Simulation summary

compound	symmetry	case	theory	result
W₂B	I4/mcm	Zn_W, substitution level 1/16	HSEsol	density of states N(E) averaged over approximately E_F ± 0.4 eV 0.373 states/eV per atom
Nb5WMn4	P4/mmm	-	optB88-vdW	calculated VBM–CBM gap 0.00 eV
SrAuBi	F-43m	neutral V_Sr, cell size N_atoms = 24	r²SCAN	density of states N(E) averaged over approximately E_F ± 0.4 eV 0.384 states/eV per atom
BaCuSn	P6₃/mmc	Ni_Cu, substitution level 1/8	HSE06	density of states N(E) averaged over approximately E_F ± 0.4 eV 0.611 states/eV per atom
La₂Au₄AgGa₃	C222	Co_Au (site 2 of 3), substitution level 1/12	r2SCAN+rVV10	ΔE_sub 0.80 eV
Pd₂Sn₃	P6₃/mmc	(0001) surface plane, film 6.5 angstroms in thickness	WC	density of states N(E) averaged over approximately E_F ± 0.2 eV 0.513 states/eV per atom
BaIn3Bi2	C2/m	(110) surface, 15.9 Å film	HISS	calculated VBM–CBM gap 0.00 eV
InGa₅S₆	P3m1	-	r2SCAN+D3(BJ)	lattice constant a 3.632 Å; cell length c 23.48 Å